Within PBEsol, U<sub>2</sub>FeS<sub>5</sub> (C2/c) is found to have a density of states within about 0.4 eV of the Fermi level of 1.396 states/eV per atom, a spin polarisation near the Fermi level of 63.93 % and a largest spin moment on one atom of 1.447 μB. Within LDA, a sheet of W2SeTe3 (Pm) (1 layer) (remark: doubtful: it includes the strain energy of another functional's geometry) is found to have a formation energy of -0.18 eV per atom. SnPd<sub>15</sub>Te<sub>16</sub> (P-3m1) was studied in r²SCAN, where its lattice constant a equals 8.460 Å and its lattice constant c equals 11.50 Å. Within v2-sregTM, Sr2Sn2Bi (Cmmm) is found to have a theoretical band gap of 0.00 eV.